Computed values

* the reaction cyclo[C(CH2CH3)(SiI3)CHCHCHCH]* → cyclo[C(CH2CH3)(SiI2)CHCHCHCH]* + I* on Co/Si-terminated CoSi2(110): optB88-vdW//rev-vdW-DF2 (remark: the same calculation in rev-vdW-DF2 missed its lab check; further bonds break past the saddle) activation barrier relative to the adsorbed reactant 0.33 eV, energy of the activated complex relative to the reactant in the gas phase -1.01 eV
* Rh(hfac)(CO)2* → Rh(hfac)(CO)* + CO* on Rh(111) + 7.6 O/nm², 1.57 nm² cell, hfac: hexafluoroacetylacetonate: rev-vdW-DF2 (remark: this method missed its lab check on clean surfaces' barriers; the layer rearranges into a higher form than its reference, and a lower one may exist; the layer has a lower arrangement that the search missed; the search may have missed a lower arrangement of the layer) activation barrier relative to the adsorbed reactant 0.52 eV
* the reaction H2O* → OH* + H* on Al-terminated D023-ZrAl3(110): r2SCAN+rVV10//rev-vdW-DF2 (remark: the same calculation in rev-vdW-DF2 missed its lab check) activation barrier relative to the adsorbed reactant 0.49 eV, energy of the activated complex relative to the reactant in the gas phase -0.18 eV
* the reaction SiH3Cl* → SiH2Cl* + H* on Si-terminated IrSi(011) (axes b < a < c) precovered with 4.4 PF3 per nm², 1.57 nm² cell: optB88-vdW//rev-vdW-DF2 (remark: the same calculation in rev-vdW-DF2 missed its lab check on clean surfaces' barriers) activation barrier relative to the adsorbed reactant 0.30 eV, E_a of the reverse step, with the products adsorbed apart as the reference 0.77 eV, change in apparent activation energy relative to the clean surface, both measured from the gas phase 0.28 eV
* reaction Al(C2H5)(acac)* → Al(acac)* + C2H5* on Al/Cu-terminated θ-CuAl2(101), acac: acetylacetonate: r2SCAN+rVV10//rev-vdW-DF2 (remark: the same calculation in rev-vdW-DF2 missed its lab check) activation barrier relative to the adsorbed reactant 0.79 eV
* the reaction H2* → 2 H* on Ir(111) precovered with 7.8 NH per nm², 1.03 nm² cell: RPBE//rev-vdW-DF2 (remark: the layer rearranges into a lower form than its reference; the layer has a lower arrangement that the search missed; the barrier may be too high, as the path starts above the reactants' lowest state; counts from the reactant's rearranged layer; the top may be too high, as its layer is in a higher form than the reactant's; the saddle is mainly another motion than the bond's breaking) activation barrier relative to the adsorbed reactant 0.60 eV
* formation of Al(CH3CH(CH2)CH3)* and Cl* from Al(CH3CH(CH2)CH3)Cl* on the Al-terminated (10-11) facet of Ni2Al3: optB88-vdW//rev-vdW-DF2 (remark: the same calculation in rev-vdW-DF2 missed its lab check) activation barrier relative to the adsorbed reactant 0.02 eV
* reaction Ti(CH3CH(CH3)O)2* → Ti(CH3CH(CH3)O)(CH3C(CH3)O)* + H* on Si/Ti-terminated C54-TiSi2(131) (axes a < b < c): r2SCAN+rVV10//rev-vdW-DF2 (remark: the same calculation in rev-vdW-DF2 missed its lab check; the barrier may be too low, as DFT didn't follow the whole path) activation barrier relative to the adsorbed reactant 0.96 eV
* surface reaction CH3NH2_ads → CH3_ads + NH2_ads on NiAl(100), Al termination: r2SCAN+rVV10//rev-vdW-DF2 (remark: the same calculation in rev-vdW-DF2 missed its lab check) activation barrier relative to the adsorbed reactant 1.95 eV, energy of the activated complex relative to the reactant in the gas phase 0.35 eV
* reaction Ru(C2H5)Cp(CO)2* → Ru(C2H5)(CO)2* + (Cp)* on Ru(10-15) precovered with 8.9 O per nm², slab area 1.69 × 10⁻¹⁴ cm² per cell: rev-vdW-DF2 (remark: this method missed its lab check on clean surfaces' barriers; the layer rearranges into a higher form than its reference, and a lower one may exist; the layer has a lower arrangement that the search missed; the search may have missed a lower arrangement of the layer; DFT didn't follow the whole path) activation barrier relative to the adsorbed reactant 1.80 eV
* reaction Si3H8* → SiH3SiHSiH3* + H* on Si-terminated NiSi2(111) precovered with 1.7 PF3 per nm², slab area 1.15 × 10⁻¹⁴ cm² per cell: r2SCAN+rVV10//rev-vdW-DF2 (remark: the same calculation in rev-vdW-DF2 missed its lab check on clean surfaces' barriers) activation barrier relative to the adsorbed reactant 0.56 eV, energy of the activated complex relative to the reactant in the gas phase 0.00 eV
* reaction Al(Me-amd)(CH3)2* → Al(Me-amd)(CH3)* + CH3* on Al/Cu-terminated η2-CuAl(001) (axes b < c < a), Me-amd: N,N'-dimethylacetamidinate: rev-vdW-DF2 (remark: this method missed its lab check) activation barrier relative to the adsorbed reactant 0.42 eV, energy of the activated complex relative to the reactant in the gas phase -1.49 eV